First-principles data

[r2SCAN] amorphous InGaZnO4, In atom (neighbours O at 2.10, 2.11, 2.12, 2.15 and 2.21 Å; nearest metal Ga at 3.00 Å; 2.42 Å from the defect) at an O vacancy (charge +1; the missing O was bonded to 2 In and 2 Zn; nearest metals In at 2.1 Å, Zn at 2.4 Å, In at 2.4 Å, Zn at 2.8 Å and Zn at 3.8 Å) (remark: a learned potential made the glass; it may ionize in a larger cell; this form is never the stable one in HSE06): s-orbital spin population in the atom's PAW sphere = 0.006 electrons, spin-up minus spin-down p occupancy of the atom's PAW sphere = 0.002 electrons, d-projected spin population within the atomic PAW sphere = 0.002 electrons
[RPBE//rev-vdW-DF2] reaction Si2H6* → SiH3SiH2* + H* on Si-terminated CoSi2(111) precovered with 5.4 SiCl per nm², surface cell area 1.12 nm² (remark: the reactant is unbound in this method, so this means little): transition-state energy relative to the adsorbed reactant = 0.96 eV